DFT-r2SCAN gives the (11-20) surface of TiZnGa in P63/mmc (4.2 Å film) a nearest-neighbor distance averaged over all atoms of 2.700 Å, a height difference between the highest and lowest nuclei in the film of 2.627 Å and a shortest interatomic distance of 2.693 Å.
DFT-PBEsol gives the (311) surface of L12 MnPt3 in Pm-3m (3.5 Å film) a nearest-neighbor distance averaged over all atoms of 2.601 Å, a height difference between the highest and lowest nuclei in the film of 2.280 Å and a shortest interatomic distance of 2.571 Å.
DFT-r2SCAN gives the (100) surface of AgCu2Mg in #119 (3.8-Å-thick slab) a nearest-neighbor distance averaged over all atoms of 2.554 Å, a height difference between the highest and lowest nuclei in the film of 2.583 Å and a shortest interatomic distance of 2.462 Å.
DFT-PBEsol predicts that the (001) surface of calcium metagermanate perovskite in #62 (7.9-Å-thick slab) has a nearest-neighbor distance averaged over all atoms of 1.942 Å, a height difference between the highest and lowest nuclei in the film of 7.188 Å and a shortest interatomic distance of 1.760 Å.